DFT (PBEsol) run on Sr2FeCuO6 in Fm-3m, +2.4% uniaxial strain along [111], other dimensions held (remark: doubtful) finished: uniaxial stress, positive in tension = 5.822 GPa
DFT (PBE) run on monoclinic Cs1 Hg4 K3 Sb4 in P2/m, +3% uniaxial strain parallel to [100] finished: uniaxial stress, positive in tension = 1.151 GPa
DFT (PBEsol) run on Ti3V2N5 in R-3m, +2% uniaxial strain along [0001] finished: uniaxial stress, positive in tension = 8.217 GPa
r2SCAN meta-GGA run on cubic Cs2 F6 Pd1 in Fm-3m, +1% uniaxial strain parallel to [111] finished: uniaxial stress, positive in tension = 0.201 GPa
DFT (PBE) run on monoclinic Nb2 O8 Ta1 V1 in P2/m, -1% uniaxial strain parallel to [100] finished: uniaxial stress, positive in tension = -1.128 GPa
DFT (PBEsol) run on Y2Pd2Pb in P4/mbm, -0.5% uniaxial strain along [001] finished: uniaxial stress, positive in tension = -0.374 GPa
DFT (PBE) run on monoclinic Lu1 O7 Sc1 Si2 in C2, -2.25% uniaxial deformation along [100], cell otherwise fixed finished: uniaxial stress, positive in tension = -6.904 GPa
PBE+D3 run on hexagonal Cs4 I3 P1 Sn1 in P-6m2, +1% uniaxial strain parallel to [0001] finished: uniaxial stress, positive in tension = 0.434 GPa
optB88-vdW run on SrC2-II in C2/c, -3% uniaxial strain along [001], other dimensions held finished: uniaxial stress, positive in tension = -2.159 GPa
DFT (PBEsol) run on monoclinic Bi5 Ga6 Sb1 in Cm, -1.5% uniaxial strain parallel to [010] finished: uniaxial stress, positive in tension = -0.931 GPa
DFT (PBEsol) run on trigonal Bi1 Sb1 Te1 in P3m1, +3% uniaxial strain parallel to [1-100] finished: uniaxial stress, positive in tension = 1.328 GPa
DFT (PBEsol) run on cubic Ba2 O6 Sn1 Ti1 in Fm-3m, -3% uniaxial deformation along [110], cell otherwise fixed finished: uniaxial stress, positive in tension = -10.12 GPa
DFT (PBE) run on SnSi3 in Pmma, +4.5% uniaxial strain along [010], other dimensions held finished: uniaxial stress, positive in tension = 4.603 GPa
DFT (PBEsol) run on tetragonal Ba2 Cu1 O6 Tl2 in I4/mmm, -1.5% uniaxial strain parallel to [001] (remark: doubtful) finished: uniaxial stress, positive in tension = -1.370 GPa
DFT (PBEsol) run on LaOs3Si2 in P6/mmm, +2% uniaxial strain along [11-20], other dimensions held finished: uniaxial stress, positive in tension = 5.340 GPa
DFT-LDA run on orthorhombic Ba2 Ga1 Te5 Y1 in Cmc2_1, -3.6% uniaxial deformation along [001], cell otherwise fixed finished: uniaxial stress, positive in tension = -1.925 GPa
SevenNet-l3i5 (machine-learned potential) run on Co3Pt2Pd in P4/mmm, +1.6% uniaxial strain along [110] finished: uniaxial stress, positive in tension = 1.992 GPa
DFT (PBEsol) run on MnNi in Amm2, +3% uniaxial strain along [010], other dimensions held (remark: doubtful) finished: uniaxial stress, positive in tension = 5.869 GPa
r2SCAN meta-GGA run on alpha-CsSnI3 in Pm-3m, -2% uniaxial strain parallel to [001] finished: uniaxial stress, positive in tension = -0.911 GPa
DFT (PBEsol) run on rhombohedral Co3 Cu1 Ni1 in R3m, -0.8% uniaxial strain parallel to [0001] (remark: doubtful) finished: uniaxial stress, positive in tension = -2.899 GPa
DFT (PBEsol) run on TaNi3Cu3Ga in Pmmm, -2.4% uniaxial strain along [100], other dimensions held (remark: doubtful) finished: uniaxial stress, positive in tension = -6.475 GPa
rev-vdW-DF2 run on orthorhombic ordered W0.25Mo0.75Te2 in Pmm2, +2% uniaxial deformation along [001], cell otherwise fixed finished: uniaxial stress, positive in tension = 2.383 GPa
DFT (PBE) run on tetragonal Bi1 Cu1 O1 Se1 in P4/nmm, +1.6% uniaxial strain parallel to [100] (remark: doubtful) finished: uniaxial stress, positive in tension = 1.465 GPa
DFT (PBEsol) run on cubic Al3 Co1 in Pm-3m, +3% uniaxial deformation along [111], cell otherwise fixed (remark: doubtful) finished: uniaxial stress, positive in tension = 5.764 GPa
MEAM (force field) run on trigonal Li1 Mg2 in P-3m1, +2.25% uniaxial deformation along [11-20], cell otherwise fixed finished: uniaxial stress, positive in tension = 0.988 GPa
DFT (PBEsol) run on hexagonal Cs3 Cu1 O1 in P6_3/mmc, -1% uniaxial strain parallel to [1-100] (remark: doubtful) finished: uniaxial stress, positive in tension = -0.144 GPa
r2SCAN meta-GGA run on orthorhombic Nb1 O5 V1 in Pmn2_1, -3% uniaxial strain parallel to [010] finished: uniaxial stress, positive in tension = -5.130 GPa
DFT (PBE) run on hexagonal ordered W0.4Mo0.6N in P-6m2, +1.6% uniaxial strain parallel to [0001] finished: uniaxial stress, positive in tension = 8.944 GPa
vdW-DF-cx run on tetragonal Li2 Pb1 Sn1 in P4/mmm, +1.5% uniaxial strain parallel to [110] finished: uniaxial stress, positive in tension = 0.645 GPa
rev-vdW-DF2 run on orthorhombic Ba1 O2 Pb1 in Pma2, +3% uniaxial deformation along [100], cell otherwise fixed finished: uniaxial stress, positive in tension = 2.952 GPa
PBE+D3(BJ) run on tetragonal Br2 Cu1 O2 Sr2 in I4/mmm, +2.25% uniaxial strain parallel to [001] (remark: doubtful) finished: uniaxial stress, positive in tension = 0.423 GPa
DFT (PBEsol) run on PtPdAu2 in P2/m, +1.5% uniaxial strain along [100], other dimensions held finished: uniaxial stress, positive in tension = 4.179 GPa